{"formula": "α-GeTe", "sg": "R3m", "case": "Cr_i center", "xc": "DD-RSH-CAM", "distance from the Cr atom to its nearest neighbour, Te (charge +2) [Å]": 2.76, "distance from the Cr atom to its nearest neighbour, Te (charge +1) [Å]": 2.75}